DFT results

lithium niobite (LiNbO2) | LDA | calculated widest gap in the density of states around EF 1.626 eV | calculated E_LUMO − E_HOMO 1.626 eV
(1 1 0) Ga1 Ni2 Si1 surface (P4/mmm), 7.9 Å film | WC | density of states N(E) averaged over approximately EF ± 0.2 eV 0.507 states/eV per atom